DFT-PBEsol run on orthorhombic HfTaSi [Ima2, No. 46] finished: density of states N(E) averaged over approximately EF ± 0.4 eV = 0.513 states/eV per atom
PBEsol+DMFT run on orthorhombic LiBaCaCuO4 [Pmm2, No. 25], SL with (m, n) = (2, 2) finished: largest long-lived d-shell local moment in the paramagnetic state = 0.016 μ_B, largest instantaneous d-electron local moment = 0.808 μ_B
DFT-HSE06 run on tetragonal LaNiSiN [P4/nmm, No. 129] finished: enthalpy of formation = -1.13 eV/atom
HLE17 run on tetragonal copper cadmium germanium sulfide [I-42m, No. 121] finished: calculated band gap = 1.23 eV; vs measured: Cu2CdGeS4 (orthorhombic, Pmn21): band gap 2.05 eV